{"formula": "Cr2B", "sg": "Fddd", "case": "+4.5% uniaxial strain along [100]", "xc": "r²SCAN", "elastic strain energy [meV/atom]": 27.53, "uniaxial normal stress (compression negative) [GPa]": 20.75}
{"formula": "InGa2AlAs4", "sg": "Pm", "case": "+1.5% uniaxial strain along [100]", "xc": "r²SCAN", "unit-cell edge length a [Å]": 7.178, "lattice parameter b [Å]": 4.071, "lattice parameter c [Å]": 7.092, "mass density [g/cm3]": 4.953, "mean nearest-neighbor separation [Å]": 2.480, "shortest Ga–neighbor distance in the first coordination shell [Å]": 2.439}
{"formula": "LaYbSe2S", "sg": "Cmc21", "case": "+2.25% uniaxial strain along [010]", "xc": "r²SCAN", "remark": "4f levels left out", "harmonic mean of the directional hole effective masses [m_0]": 0.520, "elastic strain energy [meV/atom]": 2.592, "uniaxial normal stress (compression negative) [GPa]": 1.473}
{"formula": "S1 Se1 W1", "sg": "P3m1, #156", "case": "+1.5% isotropic strain within the (0001) plane", "xc": "HSE06+D3", "volume [Å³ per atom]": 19.5}
{"formula": "Ba₆ScPbO₂ (barium scandium lead oxide)", "sg": "P4/mmm, #123", "case": "ordered, space group P4/mmm, 67% unlike pairs", "xc": "PBEsol", "electronic DOS in a window of about ±0.4 eV centered on the Fermi energy [states/eV per atom]": 1.060, "ΔE vs. Fm-3m order [meV/atom]": -3.220}
{"formula": "Fe-Ag-In compound Fe₂AgIn₃", "sg": "P4/mmm, #123", "xc": "HSE06", "remark": "doubtful: it relaxed to a cell whose proportions differ from the given one's by over 8%", "electronic DOS in a window of about ±0.2 eV centered on the Fermi energy [states/eV per atom]": 0.249, "spin polarisation in the vicinity of the Fermi level [%]": -5.60, "maximum spin magnetic moment on a single atom [μ_B]": 2.878}
{"formula": "Ir3Ge", "sg": "Pm-3m", "xc": "HISS", "calculated E_gap [eV]": 0.00}
{"formula": "As1 Na2 P1 Si1", "sg": "Ima2, #46", "xc": "HSE12s", "calculated E_gap [eV]": 1.38}
{"formula": "Ga4 In1 P4 Sb1", "sg": "Imm2, #44", "xc": "PET-MAD-S 1.6+D3(BJ) (machine-learned potential)", "heat of formation [eV/atom]": -0.38}
{"formula": "C1 Ge6 Pb3", "sg": "R3m, #160", "case": "using the Sn₃Ge₆C cell parameters", "xc": "PBEsol", "electronic DOS in a window of about ±0.2 eV centered on the Fermi energy [states/eV per atom]": 0.355}
{"formula": "Fe2 Ir2 Si2 Ti1 Zr1", "sg": "P-4m2, #115", "xc": "LDA", "electronic DOS in a window of about ±0.2 eV centered on the Fermi energy [states/eV per atom]": 0.484}
{"formula": "Ag-In-Ga compound Ag₄InGa₅", "sg": "Cm, #8", "case": "using the Pd₄InGa₅ cell parameters", "xc": "SOGGA", "calculated E_gap [eV]": 0.00}
{"formula": "K2I3Br", "sg": "C2/m", "xc": "r²SCAN", "volume [Å³ per atom]": 50.0}
{"formula": "Cd-La-Pt compound Cd₂LaPt", "sg": "Cmcm, #63", "xc": "r2SCAN+SOC", "heat of formation [eV/atom]": -0.74}
{"formula": "I1 La1 O4 Y2", "sg": "P4/mmm, #123", "case": "using the LaBi₂O₄I cell parameters", "xc": "HSE06", "calculated direct band gap [eV]": 3.496}
{"formula": "La2NiPdZn", "sg": "Imm2", "xc": "r²SCAN", "longest Pd bond length in the first coordination shell [Å]": 3.117}